DFT results

Compound, Space group, Case, Functional, Remark, Result, experimental value
monoclinic ordered Mg0.5Hg0.5Te5, "C2/m, monoclinic", -, PBE+D3(BJ), -, mean distance between the Te site and its first-shell neighbors 2.903 Å, -
tetragonal ordered Ge0.5Si0.5O2, "P-421m, tetragonal", +1.2% biaxial strain in the (100) plane, PBEsol, doubtful, strain-induced change in total energy 3.583 meV/atom, -
Na3Sb, P63/mmc, on the lattice of Na3As, HSE06, -, calculated lowest direct band-gap energy E_dir 1.554 eV, "Na3Sb (hexagonal, Na3As type, P63/mmc): band gap 1.1 eV (n-type)"
Co2GeSi, P21, -, PBE, -, minimum first-shell distance around Co 2.292 Å; largest Co–ligand distance in the first coordination shell 2.910 Å, -
orthorhombic LiCuO, "Cmme, orthorhombic", -, PBEsol, -, hole effective mass (harmonic mean over directions) 0.755 m₀, -
FeCoB2, I-4m2, "+2% uniaxial strain along [100], other dimensions held", PBEsol, -, average nearest-neighbor distance 1.948 Å; minimum first-shell distance around B 1.795 Å; largest B–ligand distance in the first coordination shell 1.813 Å, -
hexagonal RuAl5Cu, "P-6m2, hexagonal", -, PBE, -, density of electronic states g(E) within roughly 0.4 eV on either side of the Fermi level 0.445 states/eV per atom, -
KBe2BO3F2, R32, at 15 GPa, PBEsol, -, hole effective mass (harmonic mean over directions) 2.494 m₀, -
monoclinic AuCu2Sn3, "Cm, monoclinic", "+1.5% biaxial strain in the (001) plane, other dimensions held", PBE, -, density of electronic states g(E) within roughly 0.4 eV on either side of the Fermi level 0.391 states/eV per atom; strain-induced change in total energy 4.708 meV/atom; average of the two in-plane principal stresses (tension taken as positive) 2.317 GPa, -
NbSSe, -, free-standing 2D crystal, PBE, -, density of electronic states g(E) within roughly 0.2 eV on either side of the Fermi level 0.683 states/eV per atom, -
monoclinic ordered MoSSe0.25Te0.75, "Pm, monoclinic", -0.5% biaxial strain in the (001) plane, PET-OMat-S+D3(BJ) (machine-learned potential), -, volume per atom 20.5 Å^3/atom, -
hexagonal Mn3Fe3Sn2, "P-6m2, hexagonal", "+1% biaxial strain in the (0001) plane, other dimensions held", SevenNet-l3i5 (machine-learned potential), -, strain-induced change in total energy 2.889 meV/atom; average of the two in-plane principal stresses (tension taken as positive) 3.225 GPa, -
NaH, Fm-3m, -1% biaxial strain in the (001) plane, LDA, -, lowest optical phonon frequency at Γ (imaginary shown as negative) 531.5 1/cm; ε_∞ (isotropic average) 3.341, -
monoclinic ZnSiSe3, "Cm, monoclinic", -, optB88-vdW, -, calculated lowest direct band-gap energy E_dir 0.392 eV, -
rhombohedral Sn3PtS8, "R-3m, rhombohedral", +0.8% biaxial strain in the (0001) plane, PBE, -, calculated lowest direct band-gap energy E_dir 1.034 eV, -
monoclinic Ti2ZrMoSi4, "C2/m, monoclinic", -, TPSS, -, density of electronic states g(E) within roughly 0.2 eV on either side of the Fermi level 0.537 states/eV per atom, -